Simulation summary

When an adlayer of atomic Al on Al/Cu-terminated θ-CuAl2(101) (1.41 nm² of surface per periodic cell) is calculated with RPBE//rev-vdW-DF2 (remark: not checked against measurements; at best metastable in rev-vdW-DF2), the ΔEf per adsorbate at 17.1 nm^-2 vs. Al(s), mean is 0.05 eV.